## C4CdN4S4Zn (space group I-4, tetragonal)
r2SCAN shifted to the HSE06 gap results
refractive index extrapolated to infinite wavelength: 1.89
ε_∞: 3.56
n at 589 nm: 1.94
static electronic birefringence: 0.132
birefringence Δn at 589 nm: 0.151
Abbe number: 23

## Ca11InP9 (space group Iba2)
r2SCAN shifted to the HSE06 gap results
refractive index extrapolated to infinite wavelength: 2.91
ε_∞: 8.49
n at 589 nm: 3.43
static electronic birefringence: 0.077
birefringence Δn at 589 nm: 0.089
direct-transition absorption onset at α = 1 × 10⁴ cm⁻¹: 2.31 eV

## Rb2PbMgCl6 (space group Fm-3m)
r2SCAN+rVV10 shifted to the HSE06 gap results
refractive index extrapolated to infinite wavelength: 1.76
ε_∞: 3.11
n at 589 nm: 1.80
Abbe number: 29
direct-transition absorption onset at α = 1 × 10⁴ cm⁻¹: 5.13 eV
calculated absorption edge offset above E_g: 0.34 eV

## Sr3C3H2 (space group Cmcm, orthorhombic)
r2SCAN shifted to the HSE06 gap results
refractive index extrapolated to infinite wavelength: 2.28
ε_∞: 5.22
n at 589 nm: 2.85
static electronic birefringence: 0.609
birefringence Δn at 589 nm: 1.446
direct-transition absorption onset at α = 1 × 10⁴ cm⁻¹: 1.98 eV